First-principles data

Formula & Case & Theory & Remark & Ground-state Bader charge of Co [e] & Final-state partial charge on Co from Bader analysis, including the charge of the core hole [e] & Extra electrons in the adsorbate's Bader volumes with the core hole relative to the ground state (overestimate of charge transfer) \\
\hline
Si-terminated bare CoSi2(111) surface (outermost trilayer Si-Co-Si) & Co atom (bonded to 4 C and Co, and to Si of the surface) of intact adsorbed Co2(CO)8, coverage 0.91 × 10¹⁴ cm⁻² & r²SCAN on r²SCAN+rVV10 geometries & at best metastable, as a reacted form is lower & 0.43 & 0.33 & 0.89 \\